Compound; Symmetry; System; Method; Remark; Result; experiment
LaY2BiSe4; P4/mmm; -; PET-OMat-S (machine-learned potential); -; formation enthalpy -1.33 eV atom⁻¹; -
PdRuSi4; R-3m; (11-20) slab, 6.1 Å film; PBE; -; N(E) within ~0.2 eV of EF 0.451 states/eV per atom; -
MgZn2O3; Imm2; Mn substituting for Zn, 1 in 10; mBJ; -; "total spin magnetic moment of the cell 5 μ_B; maximum site-projected spin moment 4.413 μ_B"; -
anosovite-type Ta3N5; -; (001) slab, 15.5 Å film; PET-OMat-S (machine-learned potential); -; surface formation energy 1.64 J m⁻²; -
high-temperature clinoenstatite (MgSiO3); -; (001) slab, 7.4 Å film; revPBE; -; E_vac − E_CBM 3.07 eV; -
Zn3SeTe2; P3m1; (11-20) slab, 8.4 Å film; HSE06@PBE; -; theoretical min. direct gap 2.613 eV; -
wurtzite ZnS; -; (10-10) slab, 6.7 Å film; PBE; -; ionization potential (IP) 6.02 eV; ZnS (phase not stated): ionisation energy = 7.5 eV
HgCd2SeTe2; Imm2; (010) slab, 9.2 Å film; PBE; -; ionization potential (IP) 5.24 eV; -
PtS2; P-3m1; two-dimensional (2D) nanosheet, 3 layers; MACE-MPA-0+D3(BJ) (machine-learned potential); -; cleavage energy 0.64 J m⁻²; -
Sn3PtTe8; P-3m1; (10-10) surface, 11.1 Å film; r²SCAN; doubtful: it includes the strain energy of another functional's geometry; surface formation energy 0.37 J m⁻²; -
ScGe2SbTe5; P3m1; P substituting for Te (next to 3 Ge and 3 Sc), 5% P; rev-vdW-DF2; -; "theoretical largest eigenvalue gap in the neighborhood of the Fermi level 0.313 eV; theoretical E_LUMO − E_HOMO 0.000 eV"; -
GeBiSbTe4; R3m; two-dimensional (2D) nanosheet, 1 layer; rev-vdW-DF2; -; formation enthalpy -0.10 eV atom⁻¹; -
BiNa; P4/mmm; Ge dopant on a Bi site, 6.25% Ge; PBE; -; N(E) within ~0.4 eV of EF 0.377 states/eV per atom; -
Cd4SSeTe2; R3m; -; Stillinger-Weber (force field); -; minimum optical phonon frequency ω_min at the Γ point (imaginary modes negative) 41.76 1/cm; -
RhLi4H4; I4/m; neutral missing H atom, 36-atom cell; AM05; -; N(E) within ~0.4 eV of EF 0.140 states/eV per atom; -
SnSiO4; Cmmm; (010) slab, 9.8 Å film; rigid-ion Morse (force field); -; surface formation energy 2.02 J m⁻²; -